DFT results

## Sn3MgO4 (Amm2)
r2SCAN meta-GGA results
hole mass (harmonic mean over directions): 0.939 m_e